First-principles data

## Al₆As₈GaIn (P1, no. 1)
r²SCAN results
remark: doubtful
mean electron effective mass: 0.33 m_e

## MoSSe₃Ti (P3m1, no. 156), V_S×, 24-site supercell
PBE+D3(BJ) results
mean outward shift of the defect site's first shell of neighbours: -0.008 Å
largest shift of a host atom: 0.079 Å

## Al₂As₅GaIn₂ (Cm, no. 8)
PW91 results
theoretical widest gap near the Fermi level: 0.206 eV
theoretical gap between filled and empty levels: 0.206 eV

## CdS₂Zn(112̄0) slab (P3m1, no. 156), t_film = 8.0 Å
HSE06@PBE results
electron affinity: 3.81 eV